CaGa2B2O7 (Cmcm, No. 63) / r2SCAN / magnetic moment: 0.00 μB/atom